| formula | space group | system | theory | remark | result |
|---|---|---|---|---|---|
| the reaction Ta(NH3)F* → Ta(NH2)F* + H* on N-terminated ε-TaN(10-11) | - | - | rev-vdW-DF2 | - | d(N–H) at the transition state for the bond being cleaved 1.28 Å; magnitude of the imaginary vibrational wavenumber at the saddle point, slab kept rigid 1294 1/cm; net Bader charge of the adsorbate at the transition state 0.87 e; ZPE difference between transition state and initial state -0.14 eV |
| reaction Ru(cymene)(chd)(g) + 5 H2(g) → Ru(s) + 8 C2H4(g) | - | chd: 1,3-cyclohexadiene, cymene: p-cymene | optB88-vdW//rev-vdW-DF2 | this method missed its lab check, putting depositions too far uphill | reaction energy without zero-point or thermal corrections 2.69 eV; reaction free energy ΔG(T = 200 °C, pi = 1 bar for each gas) 0.43 eV; reaction free energy ΔG(T = 300 °C, pi = 1 bar for each gas) -0.12 eV; reaction free energy ΔG(T = 400 °C, pi = 1 bar for each gas) -0.64 eV |
| NiAs-type IrSn | P63/mmc | - | RPBE + Boltzmann transport | the same calculation in r2SCAN missed its lab check | electrical resistivity due to phonon scattering at 295 K, current along a 8.59 μΩ-cm; electron-phonon resistivity at 295 K along [001] 18.6 μΩ-cm; direction-averaged phonon-limited resistivity at 295 K 10.5 μΩ-cm |
| (111) face of silicon with all top-layer atoms singly terminated by CH3 | - | etch step (*Si)3Si(CH3) + HF(g) + H2O(g) → (*Si)2SiF(CH3) + *SiH + H2O(g) (HF breaking the Si-Si back bond, with H2O as the proton's relay), in-plane cell area of 1.15 nm² | HSE06-D3(BJ)//r2SCAN+rVV10 with a CCSD(T) cluster correction | not checked against measurements | co-adsorption energy of the two reactant molecules (negative if bound) -0.56 eV; overall reaction energy (isolated reactants to isolated products) 0.24 eV; reaction energy from separated reactants to adsorbed products 0.04 eV; E_des of the gaseous product 0.20 eV |
| amorphous In-Ga-Zn oxide (In:Ga:Zn = 4:1:1) | - | In atom (neighbours O at 2.07, 2.13, 2.15, 2.16, 2.24 and 2.37 Å; nearest metal Zn at 2.94 Å; 2.81 Å from the defect) at interstitial H (charge +1; as a hydroxyl; nearest metals In at 2.5 Å, In at 2.6 Å, In at 2.8 Å, Ga at 3.1 Å and In at 3.1 Å) | r2SCAN meta-GGA | not checked against measurements; a learned potential made the glass; without the cell's charged background, about 0.2 eV higher per unit of positive charge; with the core hole its sign may differ | initial-state contribution to the In 1s binding energy shift from the average over In atoms in the defect-free film 0.17 eV; defect-induced initial-state shift in the In 1s binding energy of the same atom 0.46 eV |
| gas-phase reaction ScCl3 + H2O → ScCl2(OH) + HCl | - | - | transition-state theory on ωB97M(2)//ωB97M-V | not checked against measurements; the saddle lies below the separated products; the reactants first form a complex; a lower saddle may have been missed; the barrier from the reactants' complex may be much higher | base-10 logarithm of the per-molecule reaction rate in s⁻¹ at 200 °C and p(co-reactant) = 100 Pa 5.0; base-10 logarithm of the per-molecule reaction rate in s⁻¹ at 300 °C and p(co-reactant) = 100 Pa 5.5; base-10 logarithm of the per-molecule reaction rate in s⁻¹ at 400 °C and p(co-reactant) = 100 Pa 5.7 |
| a free-standing (010) film of 6 cation layers cut from monoclinic (P21/c) Hf0.5Zr0.5O2 | - | Hf and Zr in alternate planes, with 1 HF taken up on each face per 27 Å² cell | one-shot HSE06 on r2SCAN+rVV10 orbitals and geometries | not checked against measurements; sensitive to the arrangement of H; the k-mesh can miss a band edge | bulk-referenced electron affinity (average of the two surfaces) 3.13 eV |
| beta-Si3N4 | #176 | point defect Mg_Si, lowest-energy configuration for each charge state | HSE06 hybrid DFT | the supercell may bias an open shell's anisotropy; not checked against measurements | defect level E(0/-1) − Ev, hydrostatic strain with ΔV/V₀ = -1.5% 0.532 eV; defect level E(0/-1) − Ev, hydrostatic strain with ΔV/V₀ = +1.5% 0.550 eV; CTL (0/-1) referenced to the valence band edge, -2% in-plane biaxial strain on (001) 0.516 eV; CTL (0/-1) referenced to the valence band edge, +2% in-plane biaxial strain on (001) 0.558 eV; (0/-1) charge transition level above the VBM at -1% strain under uniaxial stress along [100], most favorable defect orientation 0.554 eV; (0/-1) charge transition level above the VBM at +1% strain under uniaxial stress along [100], most favorable defect orientation 0.584 eV |
| diffusion of the Si vacancy along the Σ3 (112)[1-10] symmetric tilt grain boundary in fluorite CoSi2 | - | - | r2SCAN meta-GGA | not checked against measurements | segregation energy relative to the same defect in bulk CoSi2 (negative = favourable) -0.90 eV |
| m-HfO2 (-101) slab in vacuum (P21/c, 8 cation layers) | - | under -1.5% biaxial strain, clean surfaces | PBEsol on r2SCAN+rVV10 geometries | not checked against measurements | surface energy γ (mean of both faces, relative to the equally strained crystal) 1.50 J/m²; formation energy from unstrained monoclinic (P21/c) bulk 408.0 meV per cation; energy of the equally strained parent crystal relative to the unstrained bulk monoclinic (P21/c) phase 15.0 meV per cation; magnitude of the vacuum-level step across the film 0.00 eV |
| InGaZnO4 in the amorphous phase | - | O atom (bonded to 3 In and 1 Zn; 3.33 Å from the defect) at an O vacancy (charge 0; the missing O was bonded to 3 In and 1 Ga; nearest metals In at 1.8 Å, In at 2.0 Å, In at 2.2 Å, Ga at 2.4 Å and Ga at 3.3 Å) | r2SCAN meta-GGA | such values missed their lab check; a learned potential made the glass | nuclear quadrupole coupling constant C_Q of ¹⁷O -2.59 MHz; electric field gradient asymmetry parameter 0.44 |
| surface decomposition of W(CH)* to W* + CH* over W(110) | - | - | r2SCAN+rVV10//rev-vdW-DF2 | the same calculation in rev-vdW-DF2 missed its lab check | energy barrier for the surface reaction from the adsorbed initial state 0.08 eV |
| gaseous NH3 | - | name: ammonia | binary-encounter-Bethe (BEB) theory on Hartree-Fock orbitals with an ωB97M-V threshold | not checked against measurements | total electron-impact ionization cross section Q_ion(100 eV) 3.03 Å²; total electron-impact ionization cross section Q_ion(200 eV) 2.46 Å²; total electron-impact ionization cross section Q_ion(500 eV) 1.47 Å²; total electron-impact ionization cross section Q_ion(1000 eV) 0.894 Å² |
| bare Mo(110) | - | bis(ethylcyclopentadienyl)ruthenium adsorbed on a full inhibitor layer of butanal (bound by butanal → C4H7O* + ½ H2; 5.9 per nm²), less one molecule per cell,, 1.54 nm² cell, gas at 10 Pa | transition-state theory on rev-vdW-DF2//r2SCAN+rVV10 | not checked against measurements; with estimated vibrations | log10(equilibrium coverage) of the molecularly adsorbed species at 250 °C, as a fraction of sites and with reactions neglected -9.3 |
| amorphous SiO2 with 4.1 OH per 100 Å² of surface | - | reaction [C2H5O]* + MoF6 → F* + [C2H5O]MoF5 at a full inhibitor layer of ethanol (bound by EtOH + OH* → C2H5O* + H2O; 3.4 per nm²), supercell area of 1.45 nm² | r2SCAN+rVV10 | not checked against measurements; one patch of a glass that a learned potential made; the slab has a lower form | saddle-point energy relative to the isolated reactants 0.36 eV; activation barrier from the adsorbed state 0.78 eV; ΔE_rxn (separated reactants → adsorbed products) -1.12 eV; overall reaction energy, separated reactants to separated products -0.47 eV |
| pseudomorphic W on Al(110) | - | - | r2SCAN+rVV10 | this method missed its lab check on wetting | wetting energy per atom for monolayer 1 (relative to unstrained bulk metal, negative if wetting is favorable) 2.00 eV; per-atom energy of added monolayer 2 with the unstrained bulk metal as zero 0.16 eV; per-atom energy of added monolayer 3 with the unstrained bulk metal as zero 0.50 eV; change in surface free energy from the first ML at 0 K, with the metal chemical potential set to the bulk metal 2.85 J/m²; mean adatom binding energy in the first ML, gas-phase atom reference (positive = bound) 6.35 eV; energy of the substrate-capped first monolayer relative to the uncapped overlayer, per film atom -1.83 eV |
| 2H-WSe2 (P63/mmc) doped on the W site to Ta/(Ta + W) = 12.5% (2.0×10²¹ cm⁻³) | - | neutral dopants periodically arranged in the layered bulk, cell fixed to the undoped r2SCAN+rVV10 one, spin-orbit interaction omitted | TASK on r2SCAN+rVV10 geometries | the same calculation in HSE06 missed its lab check | computed doped-minus-undoped band gap difference using the host-like band edges -0.118 eV |
| the gas-phase reaction Ru(thd)2(CO)2 + H2 → RuH(thd)(CO)2 + Hthd | - | thd: 2,2,6,6-tetramethyl-3,5-heptanedionato | ωB97M-V//PBE0-D3(BJ) | not checked against measurements | heat of reaction at 298 K (ΔH, negative if exothermic) 70.8 kJ mol⁻¹; Gibbs energy change on reaction at 298 K and 1 bar 42 kJ mol⁻¹; Gibbs energy change on reaction at 500 K and 1 bar 21 kJ mol⁻¹; Gibbs energy change on reaction at 700 K and 1 bar 1 kJ mol⁻¹ |
| reaction Al(Me-amd)(CH3)2* → Al(Me-amd)(CH3)* + CH3* on Al-terminated θ-CuAl2(001) | - | Me-amd: N,N'-dimethylacetamidinate | harmonic transition-state theory on rev-vdW-DF2 | this method missed its lab check on barriers; no saddle, as the path falls straight to the products | log10 of the forward rate coefficient in s⁻¹ at 200 °C 8.2; log10 of the forward rate coefficient in s⁻¹ at 300 °C 8.7; log10 of the forward rate coefficient in s⁻¹ at 400 °C 9.1; log10 of the reverse rate constant in s⁻¹ at 300 °C, per site at unit coverages 7.2; log10 of the reaction probability per gas-surface collision at 300 °C 0.0 |
| the gas-phase ion-pair formation e⁻ + InF2(OH) → InF2⁺ + OH⁻ + e⁻ | - | - | CCSD(T)//ωB97X-D3(BJ) | not checked against measurements | thermochemical threshold at 0 K 10.72 eV |
| rhombohedral perovskite LaAlO3 | - | point defect F_O, charge +1, atom: O with 2 Al at 1.82 to 1.89 Å and 4 La at 2.53 to 2.88 Å, 3.8 Å from the defect | HSE06 ΔSCF on r2SCAN geometries | such values missed their lab check | binding-energy shift of the O 1s photoemission peak from its position in the defect-free material 0.35 eV |
| gas-phase formation of InHCl2 and Al(CH3)2Cl from InCl3 and AlH(CH3)2 via ligand exchange | - | - | ωB97X-D3(BJ) | - | R_In–Cl (reacting bond in reactant 1) 2.28 Å; Mayer bond index for the In-Cl bond that reacts in the first reactant 1.06; q_Hirshfeld(In) in the first reactant 0.67 e; separation between the Al and H atoms of the second reactant's reacting bond 1.59 Å; Mayer bond order of the reacting Al-H bond in the second reactant 0.94; Hirshfeld charge on Al in the second reactant 0.55 e |
| gaseous Sn(SH)⁻ | - | triplet, anion of: (sulfanyl)tin | ωB97X-D3(BJ) | - | harm. freq. (mode 1/3, ascending) 274 1/cm; harm. freq. (mode 2/3, ascending) 527 1/cm; harm. freq. (mode 3/3, ascending) 2741 1/cm |
| O_i in a-In-Ga-Zn-O (In:Ga:Zn = 3:1:2) | - | at a site where it rests at charge 0 as a peroxide ion, with O bonded to Zn at 2.02 Å, and O bonded to Zn at 1.93 Å, Ga at 1.98 Å, In at 2.39 Å | HSE06 (relaxed in HSE06) | a learned potential made the glass; not checked against measurements, and a related check on crystals missed; one site in one model | (0/-) CTL below the CBM 0.72 eV; (-/2-) CTL below the CBM 0.98 eV; (0/2-) CTL above the VBM 1.40 eV; (0/-) CTL above the VBM 1.53 eV; (-/2-) CTL above the VBM 1.27 eV |
| zinc-blende InAs | F-43m | S on As's site, charge +1, no free-carrier scattering, 1e20 defects/cm³, 300 K, relaxation-time approximation | r2SCAN + T-matrix and Boltzmann transport | this method missed its lab check on dopants that give free carriers; the defect's scattering is probably a little low; the host's gap nearly or wholly closes in this functional | cut-off frequency below which phonon modes account for 50% of the lattice heat conduction 1.1 THz; phonon mean free path (MFP) at which cumulative κ reaches 50% of the total 390 nm |
| dissociation step *CNH → *NH + *C on the Al-terminated (110) facet of Al3Ti | - | - | harmonic transition-state theory on rev-vdW-DF2 | this method missed its lab check on barriers | log10 of the forward rate coefficient in s⁻¹ at 200 °C 7.9; log10 of the forward rate coefficient in s⁻¹ at 300 °C 8.8; log10 of the forward rate coefficient in s⁻¹ at 400 °C 9.4; log10 of the reverse rate constant in s⁻¹ at 300 °C, per site at unit coverages 0.9 |
| adlayer of hfac on Ir(111) | - | 1.61 nm² cell, hfac: hexafluoroacetylacetonate | rev-vdW-DF2 | not checked against measurements; lies above a mixture of thinner and denser layers in rev-vdW-DF2 | mean energy of formation per adspecies at a surface density of 1.2 nm⁻², relative to H2O, CH4, HF and H2 gases 8.53 eV |
| substitutional Au on the Ta site in amorphous Ru37Ta37N26 | - | averaged over the different sites | RPBE on r2SCAN geometries | not checked against measurements; a learned potential made the glass; only 2 sites gave a value | substitutional formation energy referenced to bulk Au and bulk Ta 2.58 eV |
| rock-salt TiN | - | - | TASK | not checked against measurements | ballistic-limit conductance per cross-sectional area, current crossing the (001) plane 1.13 ×10¹⁵ S/m²; ballistic-limit conductance per cross-sectional area, current crossing the (110) plane 1.26 ×10¹⁵ S/m²; ballistic-limit conductance per cross-sectional area, current crossing the (111) plane 1.32 ×10¹⁵ S/m²; average Sharvin conductance per unit area over all plane orientations 1.25 ×10¹⁵ S/m² |
| polar o-phase of ZrO2 (Pca2₁) | - | (011) film, biaxial in-plane strain of +1% | r2SCAN+rVV10 | - | effective coordination number of Zr 6.7; mean bond length of zirconium atoms 2.152 Å; effective coordination number of O 3.4; mean bond length of oxygen atoms 2.151 Å |
| cubic Cu | #225 | suspended 0.45 nm diameter [100]-oriented nanowire, 5 atoms per unit cell | RPBE on rescaled r2SCAN geometries | not checked against measurements | energy ΔE above the bulk crystalline phase (T = 0 K) 0.982 eV per atom; effective surface energy γ_eff at 0 K (excess energy per nominal area) 1.47 J/m² |
| vacancy of Sb in free-standing monolayer antimonene (buckled honeycomb) | - | - | dielectric-dependent range-separated hybrid r2SCAN | - | stable charge state at midgap Fermi level 0.00 e; maximum stable defect charge q_max 1 e; lower limit of the stable charge-state range -1 e |